D022 TaPt3 (I4/mmm, no. 139); isotropic Eliashberg theory in PBEsol, with spin-orbit coupling; T_c (iso. Eliashberg, w/ SOC) 0.0 K
TaPdPt2 (I4/mmm, no. 139); isotropic Eliashberg theory in PBEsol, with spin-orbit coupling; T_c (iso. Eliashberg, w/ SOC) 0.0 K